- monoclinic GdHO₂ in No. 11: HSE06 largest spin moment on one atom 6.868 μB
- tetragonal MnNi₅Ga₂ in No. 139: MACE-MPA-0 (machine-learned potential) (remark: not the ground state) formation energy -0.24 eV per atom
- AgHgS in Ima2: PBEsol+D3(BJ) (remark: doubtful: it includes the strain energy of another functional's geometry) formation energy 0.03 eV per atom
- orthorhombic Na₂HfF₆ in No. 71: r²SCAN+SOC mean electron effective mass 4.27 electron masses
- In3AuAl3Ge2 in P-62m, +1.2% biaxial strain in the (10-10) plane: HSE06 volume 20.4 Å³ per atom
- rhombohedral NaBiSTe in No. 160: PBEsol static dielectric constant 38.2
- orthorhombic CF₃I in No. 64, 1.5 GPa: rVV10 (remark: doubtful: the result may have an error that comes from the set-up or the analysis) mean electron effective mass 6.90 electron masses
- AgGe2As3 in Cc: PET-OMat-S (machine-learned potential) formation energy 0.03 eV per atom
- orthorhombic NbIr₂Al₆ in No. 69: mBEEF volume 14.5 Å³ per atom
- rhombohedral Fe₂Co₂Pd₃ in No. 160, +1.6% biaxial strain parallel to (0001): HSE06 density of states within about 0.2 eV of the Fermi level 0.389 states/eV per atom, spin polarisation near the Fermi level -40.66 %, largest spin moment on one atom 3.389 μB
- hexagonal Mn₃ZnC₂ in No. 194, without spin polarization: AM05 density of states within about 0.4 eV of the Fermi level 1.165 states/eV per atom
- cubic Rb₂MnFeC₆N₆ in No. 225, uniaxial [111] strain of +0.5%: PET-OMat-S (machine-learned potential) volume 15.6 Å³ per atom